First-principles data

[r²SCAN] Sr4Te3Se5 [P1, No. 1]: formation energy = -1.4 eV per atom
[HSE06] AcOH [R-3m], (10-10) surface, 7.2 Å film: calculated smallest direct gap = 3.578 eV
[PBEsol] HfNiSi3(010) [Cmmm, No. 65], 10.1 Å film: density of states within about 0.2 eV of the Fermi level = 0.486 states/eV per atom
[r²SCAN] CoAgCu3 [I4mm, No. 107], Pt_Cu (next to 4 Ag, 4 Co and 4 Cu), 1 in 15: density of states within about 0.4 eV of the Fermi level = 0.527 states/eV per atom, spin polarisation near the Fermi level = -49.07 %, net spin moment of the cell = 9.605 μB, largest spin moment on one atom = 1.939 μB
[optPBE-vdW] FeAs4(001) [C2/m, No. 12], 4.6 Å film: calculated band gap = 0.0 eV
[r²SCAN+SOC] Y2ScIrGa3SnGe [Pm, No. 6]: density of states within about 0.4 eV of the Fermi level = 0.307 states/eV per atom
[r²SCAN] Mg2LaNi9 [R-3m], neutral Ni vacancy (site 2 of 3), 36-atom cell, from the pure elements: formation energy = 0.4 eV
[r²SCAN] NbMoPt14 [P4/mmm], neutral Pt vacancy (site 3 of 5), 32-atom cell, from the pure elements: formation energy = 1.9 eV
[PBEsol] CsPdCl3 [Ibam, No. 72], Cu_Pd, 1 in 8: net spin moment of the cell = 1 μB, largest spin moment on one atom = 0.481 μB
[PBEsol] MnAu2Zn, (110) thin film, about 9 Å thick, with Ag for the outermost Au: magnetic moment = 1.0 μB per atom
[r²SCAN+D3(BJ)+SOC] NbAuAl [P-6m2, No. 187]: density of states within about 0.2 eV of the Fermi level = 0.616 states/eV per atom, mean Fermi velocity = 2.799 10⁵ m/s
[BEEF-vdW] Ta5Mo3 [P4/mmm] (remark: doubtful: it includes the strain energy of another functional's geometry): formation energy = -0.2 eV per atom